{"compound": "tetragonal AlInAg2Te4(121) surface", "space_group": "No. 82", "method": "DFT (r2SCAN)", "surface formation energy [J/m2]": 0.4}
{"compound": "orthorhombic SnONH(100) surface", "space_group": "No. 62", "method": "r²SCAN+rVV10", "surface formation energy [J/m2]": 1.4}
{"compound": "c-Zr3N4(321) surface", "space_group": "No. 220", "method": "DFT (r2SCAN)", "surface formation energy [J/m2]": 2.0}
{"compound": "monoclinic Bi15YO24(012) surface", "space_group": "No. 6", "method": "DFT (r2SCAN)", "surface formation energy [J/m2]": 0.4}
{"compound": "Po2Te3", "space_group": "P3121", "system": "(11-20) surface", "method": "r²SCAN+rVV10", "surface formation energy [J/m2]": 0.3}
{"compound": "tetragonal Ag3Pd2Hf(111) surface", "space_group": "No. 123", "method": "DFT-PBEsol", "remark": "perhaps lowered by a distortion", "surface formation energy [J/m2]": 1.5}
{"compound": "triclinic Pt4Ge3Sb2Te3(100) surface", "space_group": "No. 1", "method": "r²SCAN+rVV10", "surface formation energy [J/m2]": 0.9}
{"compound": "rhombohedral SnSe(01-12) surface", "space_group": "No. 160", "method": "DFT (r2SCAN)", "surface formation energy [J/m2]": 0.2}